DFT results

formula & space group & theory & enthalpy of formation [eV per atom] \\
\hline
SnPbS$_2$ & P4mm & rev-vdW-DF2 & -0.49 \\